{"formula": "BaCaHgP2", "sg": "P1, triclinic", "case": "P1 order with 57% unlike pairs", "xc": "HSE06", "remark": "doubtful: it includes the strain energy of another functional's geometry", "relative energy vs. Cmc21 ordering [meV/atom]": 50.21}